| Compound | Space group | Case | Method | Result |
|---|---|---|---|---|
| Nd2CuGa3 | Imm2 | - | DFT-PBEsol | density 7.29 g/cc; formation energy ΔE_cp relative to the most competing phases 30 meV/atom; N(E_F) 0.84 per eV per atom |
| Co3Pd | #129 | (001) facet, sites: 1 | RPA, on RPBE's structures | E_ads(H) from the RPA -0.23 eV |
| Zr3S4 | #65 | - | r²SCAN+rVV10 | ΔE_f -1.84 eV per atom |
| Mn2Co4AlAs | #141 | - | DFT-r2SCAN | volume per atom 11.5 Å^3/atom |